Computed values

- orthorhombic Zn5Mg3O8 [Fmm2, no. 42], point defect In_Mg (site 2 of 2), 1/6 substitution: r2SCAN+D3(BJ) lattice parameter a 6.961 Å, cell parameter along the b axis 8.751 Å, c lattice constant 12.01 Å, mean dopant-site bond length (CN = 5) 2.134 Å, relative variation of the volume per atom 3.313 %
- cubic AlCuGe [F-43m, no. 216], (110) surface plane, slab thickness = 6.1 Å: HSE06 work function 4.72 eV
- triclinic In8AgCu3Au2 [P1, no. 1]: HSE06 average DOS within approximately ±0.4 eV of the Fermi level 0.316 states/eV per atom
- cubic Sc3MgS [Pm-3m, no. 221]: LDA νH 0.233
- trigonal Al2Ti7HfN6 [P3m1, no. 156], point defect C_N (site 2 of 6), 4.17% C substitution: HSE06 (remark: doubtful) M_tot per cell 1 μ_B
- Au2CuZn4 [R-3m], (0001) surface, 6.8 Å film: WC (remark: doubtful: it includes the strain energy of another functional's geometry) E_surf 0.99 J/m^2
- monoclinic Zn2Au2Pd5 [C2/m, no. 12], (010) surface plane, slab thickness = 6.0 Å: r²SCAN mean nearest-neighbor separation 2.620 Å, film thickness (nucleus to nucleus) 4.026 Å, shortest nearest-neighbor distance 2.569 Å
- rhombohedral HgCd6S4Se3 [R3m, no. 160]: HSEsol calculated widest band gap in the vicinity of the Fermi level 1.215 eV, calculated gap between the highest occupied and lowest unoccupied levels 1.215 eV
- orthorhombic NiPt2Ta [Pmmn, no. 59], (100) surface plane, slab thickness = 4.4 Å: HSEsol+SOC average DOS within approximately ±0.2 eV of the Fermi level 0.572 states/eV per atom
- monoclinic Mo4ZrHfO16 [C2/m, no. 12]: r2SCAN+D3(BJ) volumetric mass density 4.751 g/cc, mean nearest-neighbor separation 1.789 Å, lattice parameter a 14.08 Å, cell parameter along the b axis 5.997 Å, c lattice constant 9.738 Å, β angle of the conventional unit cell 129.3 °
- tetragonal AlGa2Zr [I-4m2, no. 119], (100) surface plane, slab thickness = 7.7 Å: HISS calculated E_gap 0.00 eV
- rhombohedral SnMgGe2O6 [R3, no. 146], two-dimensional crystal, 3-layer: HSE06 calculated E_gap 3.99 eV
- cubic In2NiPd [Fm-3m, no. 225]: GGA-PBEsol cell volume per atom 16.1 A^3/atom
- monoclinic Ga2Au4Y3 [C2/m, no. 12], (010) surface plane, slab thickness = 6.8 Å: HSE06 calculated E_gap 0.00 eV
- γ-TiAl [P4/mmm], Ag substituting for Al, 1 in 16: vdW-DF-cx average DOS within approximately ±0.4 eV of the Fermi level 0.913 states/eV per atom
- rhombohedral Al3In2P4Sb [R3m, no. 160], (11-20) surface plane, slab thickness = 8.2 Å: sX-LDA (remark: doubtful: it includes the strain energy of another functional's geometry) E_surf 0.78 J/m^2
- orthorhombic AuRbSe [Cmcm, no. 63], (100) surface plane, slab thickness = 10.1 Å: HISS electron affinity (EA) 2.10 eV
- tetragonal Pt2TaMg [P4/mmm, no. 123], (110) surface plane, slab thickness = 12.1 Å: HISS+SOC (remark: doubtful: it includes the strain energy of another functional's geometry) E_surf 2.20 J/m^2
- orthorhombic NbYN2 [Pnma, no. 62], (010) surface plane, slab thickness = 8.1 Å: GGA-PBEsol E_surf 2.27 J/m^2
- tetragonal Zr2Hf3CN4 [I4/mmm, no. 139], (110) surface plane, slab thickness = 6.8 Å: HSE06 (remark: doubtful) average DOS within approximately ±0.2 eV of the Fermi level 0.193 states/eV per atom
- FeRhAl2 [P4/mmm], (110) surface, 6.2 Å film: GGA-PBEsol E_surf 2.33 J/m^2
- tetragonal CuMgBa [P4/nmm, no. 129], (100) surface plane, slab thickness = 10.8 Å: vdW-DF-C09 work function 1.97 eV
- cubic InCoRhSc [F-43m, no. 216], (110) surface plane, slab thickness = 4.4 Å: HSE06 (remark: doubtful: it includes the strain energy of another functional's geometry) E_surf 1.66 J/m^2
- cubic SnCuRhTi [F-43m, no. 216], point defect v_Cu (q = 0), 32-atom supercell, referenced to the pure elements: r²SCAN energy of formation -0.39 eV